Crystal & Symmetry & expt. & Method & Formation enthalpy [eV/atom] \\
\hline
CrCoGa4 & P4/mmm & - & r²SCAN & -0.12 \\
CoTaSi$_2$ & Cmcm & - & r²SCAN & -0.52 \\
K$_2$P & R$\bar{3}$m & - & r²SCAN+rVV10 & -0.41 \\
Pd$_2$ZnSiO$_5$ & P4/nmm & - & r²SCAN & -1.43 \\
Ta$_6$ScGe & Pmmm & - & r²SCAN & -0.09 \\
SrMgF$_4$ (strontium magnesium fluoride) & Cmc2$_1$ & - & r²SCAN & -4.02 \\
BiYBa$_2$O$_6$ & R$\bar{3}$ & - & r²SCAN+rVV10 & -2.75 \\
SnCr$_2$Se$_5$ & P$\bar{6}$m2 & - & r²SCAN+rVV10 & -0.55 \\
Na$_2$W$_4$O$_{13}$ (sodium tetratungstate) & P$\bar{1}$ & - & r²SCAN & -2.26 \\
GeTcO$_4$ & P2$_1$/c & - & r²SCAN & -1.72 \\
CF4 & C2/c & - & r²SCAN+rVV10 & -2.03 \\
Au$_2$Bi$_2$YEuCeCaO$_{12}$ & P1 & - & r²SCAN & -2.15 \\
HfInScS$_5$ & P6$_3$mc & - & r²SCAN+rVV10 & -1.51 \\
SrZrN2 & P-6m2 & - & r²SCAN & -1.33 \\
ZrGe$_2$N$_4$ & R$\bar{3}$ & - & r²SCAN & -0.62 \\
BiSbCl$_8$ & Pnma & - & rev-vdW-DF2 & -0.91 \\
In$_8$Fe$_3$MnCu$_4$O$_{20}$ & Pmm2 & - & r²SCAN+U & -1.66 \\
RhSCl & R$\bar{3}$m & - & r²SCAN & -0.77 \\
Cr$_8$Th$_3$LaSi$_8$ & P4/mmm & - & GGA-PBEsol & -0.45 \\
V$_4$NaO$_8$ & C2/m & - & r²SCAN+U & -2.47 \\
ScPt$_2$CuO$_6$ & P$\bar{1}$ & - & r²SCAN & -1.42 \\
ordered Hf$_{0.5}$Zr$_{0.5}$O$_2$ & P$\bar{4}$m2 & - & HSE & -3.58 \\
VO (vanadium monoxide) & C2/m & VO (Fm-3m): formation enthalpy = -440 kJ/mol (298 K) & r²SCAN & -2.23 \\
AlNi$_6$P$_2$Se$_4$ & R3m & - & r²SCAN+rVV10 & -0.51 \\